Simulation summary

r2SCAN gives the In_Ge defect (site 2 of 8) in Co3 Ge8 Ni5 [No. 6] (on 1 of 16 sublattice sites) an electronic density of states near the Fermi level (within about 0.4 eV) of 0.368 states/eV per atom.
r2SCAN+D3(BJ)-ATM+SOC predicts that Bi substituting for Sn (12-fold site) in Pt5Sn2 [P4/mmm] (25% Bi) has an electronic density of states near the Fermi level (within about 0.4 eV) of 0.359 states/eV per atom.
PBEsol predicts that the neutral V_Zn defect in Ir1 Y8 Zn2 [No. 2] (33-atom supercell) has an electronic density of states near the Fermi level (within about 0.4 eV) of 0.955 states/eV per atom.
HSE06 predicts that the neutral Pt_As defect in As1 Ca1 Pt1 [No. 187] (24-atom supercell) has an electronic density of states near the Fermi level (within about 0.4 eV) of 0.325 states/eV per atom.